Compound & System & Method & Remark & log10[uptake rate on W(110) / uptake rate on Si$_{3}$N$_{4}$] at 150 °C & log10[uptake rate on W(110) / uptake rate on Si$_{3}$N$_{4}$] at 250 °C & log10[uptake rate on W(110) / uptake rate on Si$_{3}$N$_{4}$] at 350 °C \\
\hline
uncovered W(110) vs. NH$_{2}$/NH-terminated amorphous Si$_{3}$N$_{4}$ (4.3 and 4.3 per nm² respectively) & initial uptake of Mo(CO)6 after the inhibitor 1-hexyne (100 Pa; a layer with a one-molecule gap in each cell wherever it stays), precursor pressure of 10 Pa & transition-state theory on r2SCAN+rVV10 (no better than guessing on published processes) & this method missed its lab check on sticking probabilities; first steps on ideal surfaces, not a film's selectivity; one patch of a glass that a learned potential made; the slab has a lower form; this approach missed its lab check on selectivity; uptake on W(110) is rough & -11.4 & -9.7 & -8.5 \\